{"compound": "Nb2Te", "space_group": "P4/nmm", "method": "DFT (r2SCAN)", "energy width of the hyperbolic regime [eV]": 0.00, "CIELAB chroma": 6, "CIELAB L*": 76, "red–green coordinate a*": 3, "colour coordinate b*": 6, "minimum plasma frequency over polarization directions [eV]": 1.37}
{"compound": "Sr₂Sn₃Bi₃", "space_group": "R3̄m", "method": "DFT (r2SCAN)", "energy width of the hyperbolic regime [eV]": 0.00, "CIELAB chroma": 3, "CIELAB L*": 91, "red–green coordinate a*": 0.00, "colour coordinate b*": 3, "minimum plasma frequency over polarization directions [eV]": 5.50}
{"compound": "LiIn₃", "space_group": "P6₃/mmc", "method": "DFT (r2SCAN)", "energy width of the hyperbolic regime [eV]": 0.00, "CIELAB chroma": 1, "CIELAB L*": 94, "red–green coordinate a*": 1, "colour coordinate b*": 1, "minimum plasma frequency over polarization directions [eV]": 7.59}
{"compound": "AgAlGe", "space_group": "Ama2", "method": "DFT (r2SCAN)", "energy width of the hyperbolic regime [eV]": 0.00, "CIELAB chroma": 0.00, "CIELAB L*": 92, "red–green coordinate a*": 0.00, "colour coordinate b*": 0.00, "minimum plasma frequency over polarization directions [eV]": 6.05}
{"compound": "ScAgGe", "space_group": "P6̄2m", "method": "DFT (r2SCAN)", "energy width of the hyperbolic regime [eV]": 0.00, "CIELAB chroma": 1, "CIELAB L*": 76, "red–green coordinate a*": -1, "colour coordinate b*": 0.00, "solar absorptance α_s (flat surface) [%]": 49}
{"compound": "PtZnAs", "space_group": "F-43m", "method": "DFT (r2SCAN)", "energy width of the hyperbolic regime [eV]": 0.00, "CIELAB chroma": 4, "CIELAB L*": 72, "red–green coordinate a*": 4, "colour coordinate b*": 1, "minimum plasma frequency over polarization directions [eV]": 6.25}
{"compound": "In2SbTe", "space_group": "R-3m", "method": "DFT (r2SCAN)", "energy width of the hyperbolic regime [eV]": 0.00, "CIELAB chroma": 7, "CIELAB L*": 84, "red–green coordinate a*": -6, "colour coordinate b*": 3, "minimum plasma frequency over polarization directions [eV]": 5.31}
{"compound": "CaNb₂B₆", "space_group": "P6/mmm", "method": "DFT (r2SCAN)", "energy width of the hyperbolic regime [eV]": 0.00, "CIELAB chroma": 3, "CIELAB L*": 76, "red–green coordinate a*": -1, "colour coordinate b*": -3, "minimum plasma frequency over polarization directions [eV]": 2.45}
{"compound": "NaAlSi", "space_group": "P4/nmm", "method": "r²SCAN+rVV10", "energy width of the hyperbolic regime [eV]": 0.12, "CIELAB chroma": 10, "CIELAB L*": 71, "red–green coordinate a*": 1, "colour coordinate b*": -10, "minimum plasma frequency over polarization directions [eV]": 0.27}
{"compound": "LuIr₂Ge₂", "space_group": "I4/mmm", "method": "DFT (r2SCAN)", "energy width of the hyperbolic regime [eV]": 0.00, "CIELAB chroma": 6, "CIELAB L*": 73, "red–green coordinate a*": 6, "colour coordinate b*": 2, "minimum plasma frequency over polarization directions [eV]": 3.73}
{"compound": "MoAlB MAB phase", "method": "DFT (r2SCAN)", "energy width of the hyperbolic regime [eV]": 0.04, "CIELAB chroma": 5, "CIELAB L*": 73, "red–green coordinate a*": -1, "colour coordinate b*": -5, "minimum plasma frequency over polarization directions [eV]": 1.78}
{"compound": "Sn₁₂As₂P₇", "space_group": "P3m1", "method": "DFT (r2SCAN)", "energy width of the hyperbolic regime [eV]": 0.00, "CIELAB chroma": 2, "CIELAB L*": 87, "red–green coordinate a*": 0.00, "colour coordinate b*": -2, "minimum plasma frequency over polarization directions [eV]": 3.72}